HSE gives MnAl in Imma (no spin) a density of states within about 0.4 eV of the Fermi energy of 0.703 states/eV per atom.
r2SCAN+D3(BJ) predicts that As10Te3 in R-3m (at 3 GPa) has a density of states within about 0.4 eV of the Fermi energy of 0.204 states/eV per atom.
DFT-LDA predicts that ZrTi4S10 in P-3m1 has a density of states within about 0.4 eV of the Fermi energy of 0.255 states/eV per atom.
r²SCAN gives Mg6RhPt5 in Cmmm (under uniaxial strain of -1.5% in the [010] direction) a density of states within about 0.4 eV of the Fermi energy of 0.241 states/eV per atom, an E_strain of 1.025 meV atom⁻¹ and a σ_uniaxial (tensile > 0) of -1.291 GPa.